Simulation summary

| Crystal | Symmetry | Case | Theory | Result |
|---|---|---|---|---|
| Ti10CdIn | C2/m | uniaxial strain ∥ [100]: -2% | LDA | density of states within about 0.4 eV of the Fermi energy 1.393 states/eV per atom; E_strain 0.820 meV per atom; uniaxial stress (tension positive) -0.673 GPa |
| Hf6Al3CN2 | C2/m | - | BEEF-vdW | density of states within about 0.4 eV of the Fermi energy 0.321 states/eV per atom |
| VCrB | Ima2 | - | HSE06 | density of states within about 0.4 eV of the Fermi energy 0.351 states/eV per atom; maximum phonon frequency at Γ (simulation cell) 687.0 cm⁻¹ |
| InGa5NPSb4 | Pmm2 | - | r2SCAN | density of states within about 0.4 eV of the Fermi energy 0.052 states/eV per atom; maximum phonon frequency at Γ (simulation cell) 578.4 cm⁻¹ |
| PdNb2S4Se2 | C2/m | - | rev-vdW-DF2 | density of states within about 0.4 eV of the Fermi energy 0.181 states/eV per atom |
| ZnCuO2 | P4/mmm | - | vdW-DF3-opt1 | density of states within about 0.4 eV of the Fermi energy 0.362 states/eV per atom; E_mix (ref. ZnO and CuO, both Fm-3m) 0.162 meV per atom |
| InNiBi | F-43m | - | PBEsol | density of states within about 0.4 eV of the Fermi energy 0.467 states/eV per atom; maximum phonon frequency at Γ (simulation cell) 157.9 cm⁻¹ |
| Pt | Fm-3m | - | r2SCAN+rVV10 | density of states within about 0.4 eV of the Fermi energy 1.489 states/eV per atom |